First-principles data

transition-state theory on r2SCAN+rVV10 (no better than guessing on published processes) gives the initial uptake of dichlorobis(cyclopentadienyl)hafnium with no inhibitor on clean Mo(110) surface versus an a-SiO2 surface with 4.1 OH groups per nm² (10 Pa precursor partial pressure) (remark: this method missed its lab check on sticking probabilities; first steps on ideal surfaces, not a film's selectivity; one patch of a glass that a learned potential made; the reference surface relaxed to a lower form; the slab has a lower form; this approach missed its lab check on selectivity; uptake on Mo(110) may be too high; uptake on SiO2 may be too low) a log10 of the Mo(110)/SiO2 uptake rate ratio at 250 °C of 3.0 and a log10 of the Mo(110)/SiO2 uptake rate ratio at 350 °C of 3.6.